With r2SCAN, we obtain for a neutral P-on-Ga antisite in GaPOS3 (P1) (36-atom cell, from the pure elements) a formation energy E_f of 3.28 eV. Calculations on the (100) surface of BaPtZn3 (I4mm) (8.8 Å film) with PBEsol yield an average nearest-neighbor distance of 2.653 Å, a film thickness t from the outermost nuclear positions of 7.557 Å and a shortest interatomic distance of 2.492 Å. With PBEsol, we obtain for substitutional arsenic on the oxygen site (5-fold site) in calcium metagermanate perovskite (#62) (1 in 24) a total magnetization of the cell of 1 μB and a highest spin moment of any atom of 0.343 μB. With PBEsol, we obtain for neutral silicon on the indium site in a sheet of InS₃Si (30-atom cell) a calculated widest gap in the density of states around E_F of 1.223 eV and a calculated HOMO-LUMO energy gap ΔE_HL of 0.000 eV.